ZrMoS$_{4}$ in P$\bar{6}$m2, No. 187, +3% equibiaxial strain in (0001) | rev-vdW-DF2 (remark: doubtful) | density of states within about 0.2 eV of the Fermi level: 0.201 states/eV per atom
Ta$_{2}$NbSi$_{6}$ in C222, No. 21, +2.25% shear, axes [100] and [001] | PBE | mean distance to the nearest neighbour: 2.581 Å | shortest distance from Nb to its first shell of neighbours: 2.602 Å | longest distance from Nb to its first shell of neighbours: 2.844 Å
Sn3N4 in P31c | SevenNet-l3i5 (machine-learned potential) | volume: 17.5 Å³ per atom
Ga4AsP3 in P-43m | SCAN (remark: doubtful: it includes the strain energy of another functional's geometry) | formation energy: -0.43 eV per atom
Ba4Ti2PtO10 in Cmce, +3% uniaxial strain along [010] | r2SCAN | calculated band gap: 2.43 eV
Janus SnSSe in P3m1, No. 156, +1.6% (0001) biaxial strain, out-of-plane dimension fixed | HSE06@PBE | calculated smallest direct gap: 1.664 eV
SnS$_{2}$ (stannic sulfide), freestanding sheet | HSE06 | calculated band gap: 2.49 eV
HfW$_{2}$MoS$_{8}$ in P$\bar{6}$m2, No. 187 | PBE+D3(BJ) | formation energy: -1.04 eV per atom